Simulation summary

We ran r²SCAN+rVV10 on In$_2$Li$_2$Se$_3$Te (Pm, #6) and found that its ΔE$_f$ is -0.89 eV/atom.
We ran r²SCAN on Ir$_8$Zn$_{24}$B (iridium zinc boride) (P$\bar{1}$, #2) and found that its atomic volume is 13.6 A^3/atom.
When Ra4TiO6 (I4/mmm) is calculated with r²SCAN, the atomic volume is 18.9 A^3/atom.
We ran r²SCAN on ZrVSi (zirconium vanadium silicide) (P4/nmm, #129) and found that its bulk modulus B$_0$ is 155 GPa.